Computed values

Task: estimate the PBE0 result for LiLuO2 (space group P3m1).
Answer: magnetic moment 0.0 μ_B/atom

Q: What does r2SCAN meta-GGA give for PbCO3 (space group R-3c, #167)?
A: The magnetic moment is 0.0 μ_B/atom.

Q: What does r2SCAN meta-GGA give for γ-LiIO3?
A: The magnetic moment is 0.0 μ_B/atom.

Task: estimate the DFT (PBE) result for KEuO2 (space group I-42d).
Answer: magnetic moment 1.5 μ_B/atom

Q: What does DFT (PBE) give for NiSeO4 (space group Cmcm)?
A: The magnetic moment is 0.0 μ_B/atom.

Q: What does r²SCAN+U give for Li2WTcO6 (space group R3)?
A: The magnetic moment is 0.0 μ_B/atom.

Q: What does r2SCAN meta-GGA give for ScTaO4 (space group Pnc2, #30)?
A: The magnetic moment is 0.0 μ_B/atom.

Task: estimate the r2SCAN meta-GGA result for SrGaGe (space group P63/mmc, #194).
Answer: magnetic moment 0.0 μ_B/atom

Task: estimate the r2SCAN meta-GGA result for zircon-type CeSiO4.
Answer: magnetic moment 0.0 μ_B/atom

Task: estimate the r2SCAN meta-GGA result for Rb2KAgO2 (space group Ibam, #72).
Answer: magnetic moment 0.0 μ_B/atom

Task: estimate the DFT (PBE) result for Cu4Be3B3S10 (space group C2, #5).
Answer: magnetic moment 0.0 μ_B/atom

Task: estimate the r2SCAN meta-GGA result for LaTiNbO6 (space group C2, #5).
Answer: magnetic moment 0.0 μ_B/atom

Q: What does DFT (PBE) give for Cs2TiN2 (space group Ibam, #72)?
A: The magnetic moment is 0.0 μ_B/atom.

Q: What does r²SCAN+U+rVV10 give for NaMnF4 (space group P2/c) (remark: the magnetic order is undecided)?
A: The magnetic moment is 0.7 μ_B/atom.

Task: estimate the HSE06 hybrid DFT result for Ba4TiGe3O12 (space group P1, #1).
Answer: magnetic moment 0.0 μ_B/atom

Q: What does r2SCAN meta-GGA give for NaCrH4 (space group P-421m, #113)?
A: The magnetic moment is 0.0 μ_B/atom.

Task: estimate the DFT (PBEsol) result for PbSc2O4 (space group Cmcm, #63).
Answer: magnetic moment 0.0 μ_B/atom

Q: What does r2SCAN meta-GGA give for CaGe(BO3)2 (space group P-31c, #163)?
A: The magnetic moment is 0.0 μ_B/atom.

Task: estimate the DFT (PBE) result for Ge5B2O7Te6 (space group P1, #1).
Answer: magnetic moment 0.0 μ_B/atom

Q: What does r2SCAN meta-GGA give for Ni3Zn2B (space group Immm, #71)?
A: The magnetic moment is 0.0 μ_B/atom.

Task: estimate the DFT (PBE) result for NiBSe (space group P213, #198).
Answer: magnetic moment 0.0 μ_B/atom

Task: estimate the r2SCAN meta-GGA result for Gd2CH2 (space group P-3m1, #164).
Answer: magnetic moment 2.8 μ_B/atom

Task: estimate the HSEsol result for ordered Cs0.5K0.5MgBi (space group P4/nmm, #129).
Answer: magnetic moment 0.0 μ_B/atom

Task: estimate the r²SCAN+U result for Co3Fe6Ge3O16 (space group Cm, #8).
Answer: magnetic moment 0.0 μ_B/atom